At the a learned potential, quasi-harmonic to first order, on a structure that the potential relaxed and DFT didn't level, NaNiSbO4 [Pmc21] shows a linear thermal expansion coefficient α<sub>c</sub> at 300 K calculated with a machine learning interatomic potential of 14.5 ×10⁻⁶ K⁻¹. At the DFT (r2SCAN) level, rhombohedral HfNi<sub>3</sub>Cs<sub>2</sub>Te<sub>6</sub> [R-3m, rhombohedral] shows a magnetic moment of 0.0 μB per atom.